DFT results

- Li2BaAg2 [No. 139]: r2SCAN+rVV10 volume 24.7 Å³ per atom